Simulation summary

Ti3Ni4Zn (space group C2/m, No. 12) was studied in HSE06 hybrid DFT, where its computed energy gap equals 0.00 eV.

Within r2SCAN meta-GGA, the (100) facet of Ba2YO3F (space group P4/nmm, No. 129) (10.8 Å film) is found to have a computed energy gap of 2.93 eV.

A slab cut parallel to the (010) plane of titanium orthosilicate (about 9 Å thick (on the ordered crystal's own axes), with Se for the outermost O) was studied in HISS (remark: doubtful: the run may have ended in a false, metastable or unconverged electronic or spin state), where its computed energy gap equals 0.00 eV.

The (110) facet of TaCuZn2 (space group P4/mmm, No. 123) (3.9 Å film) was studied in HSE06 hybrid DFT, where its computed energy gap equals 0.00 eV.

Within HISS, the (110) facet of Nb3IrPt2 (space group P4/mmm, No. 123) (6.0 Å film) is found to have a computed energy gap of 0.00 eV.

The (010) facet of MgPb2SnSe4 (space group C2/m, No. 12) (8.3 Å film) was studied in GGA-PBEsol, where its computed energy gap equals 0.86 eV.

NaAgTe2O7 (space group Imma, No. 74) was studied in r2SCAN meta-GGA, where its computed energy gap equals 0.00 eV.

Within HSE06 hybrid DFT, La3CoBi (space group I4/mcm, No. 140) is found to have a computed energy gap of 0.00 eV.

The (110) facet of aluminium tetraoxycarbide (space group Cmc2_1, No. 36) (9.6 Å film) was studied in HSE06@PBE, where its computed energy gap equals 0.99 eV.

The (101) facet of Ta4CoSi (space group P4/mcc, No. 124) (5.8 Å film) was studied in r2SCAN meta-GGA, where its computed energy gap equals 0.00 eV.

Within HSEsol, the (100) facet of Zr3CoGe2 (space group Pnma, No. 62) (10.6 Å film) is found to have a computed energy gap of 0.00 eV.

Within GGA-PBEsol, the (010) facet of GaBiO4 (space group Cmmm, No. 65) (10.1 Å film) (remark: doubtful: the gap is so narrow that the bands may be crossed or inverted) is found to have a computed energy gap of 0.10 eV.

Within HSE06 hybrid DFT, the (100) facet of CaMnRhP2 (space group I-4m2, No. 119) (5.9 Å film) is found to have a computed energy gap of 0.00 eV.

Within GGA-PBEsol, a slab cut parallel to the (10-10) plane of ScInTe2 (about 11 Å thick (on the ordered crystal's own axes), with Tl for the outermost In) is found to have a computed energy gap of 0.00 eV.

Within HSEsol+SOC, a slab cut parallel to the (11-20) plane of Sc2SiS (about 7 Å thick ({110} on the underlying cubic axes), with In for the outermost Sc) is found to have a computed energy gap of 0.00 eV.

The (100) facet of Mn3B4 (space group Immm, No. 71) (7.3 Å film) was studied in HSE06 hybrid DFT, where its computed energy gap equals 0.00 eV. When bulk Mn3B4 (Immm) is measured, the band gap is 0 eV (metallic, no gap).

A two-dimensional structure of scandium oxyiodide (space group C2/m, No. 12) (2 layers) was studied in HSE06+D3, where its computed energy gap equals 3.11 eV.

Within HSE06 hybrid DFT, the (010) surface of Ba2Ir2BGe2 (space group C2/m) (10.7 Å film) is found to have a computed energy gap of 0.00 eV.

Within DFT-LDA, the (11-20) surface of CdHgSSe (space group P3m1) (8.5 Å film) is found to have a computed energy gap of 1.19 eV.

Within HSE06 hybrid DFT, BeNaAgSnSe4 (space group I-4) is found to have a computed energy gap of 1.11 eV.

A two-dimensional structure of PoHgSe2 (space group C2/m, No. 12) (3 layers) was studied in HSE06+D3, where its computed energy gap equals 1.15 eV.

Within HSE06 hybrid DFT, Pb3SnS3Se (space group R3m, No. 160) is found to have a computed energy gap of 0.52 eV.

Within r2SCAN meta-GGA, the (100) facet of TaVO5 (space group P4/n, No. 85) (6.8 Å film) is found to have a computed energy gap of 2.77 eV.

Within GGA-PBEsol, the (11-20) surface of CuGeAsS (space group R3m) (7.6 Å film) is found to have a computed energy gap of 0.28 eV.

Within HSE06 hybrid DFT, the (10-10) facet of AgGa3Al (space group P6_3mc, No. 186) (7.7 Å film) is found to have a computed energy gap of 0.00 eV.

The (101) facet of Nb5WMn4 (space group P4/mmm, No. 123) (12.0 Å film) was studied in HSE06 hybrid DFT, where its computed energy gap equals 0.00 eV.

MgAgInSe2S (space group Cm) was studied in GGA-PBEsol (remark: doubtful: the gap is so narrow that the bands may be crossed or inverted), where its computed energy gap equals 0.12 eV.

A sheet of UNI (space group P4/nmm) (1 layer) was studied in HSE06+D3(BJ) (remark: doubtful), where its computed energy gap equals 1.01 eV.

Within r2SCAN meta-GGA, YNi3Tl2 (space group Cmmm, No. 65) is found to have a computed energy gap of 0.00 eV.

The (100) facet of EuRh2Ge2 (space group I4/mmm, No. 139) (4.1 Å film) was studied in HSE06 hybrid DFT, where its computed energy gap equals 0.00 eV.

La2STe2 (space group Cmc21) was studied in N12-SX, where its computed energy gap equals 1.88 eV.

The (010) surface of TiBi2 (space group Fddd) (10.1 Å film) was studied in r2SCAN meta-GGA, where its computed energy gap equals 0.00 eV.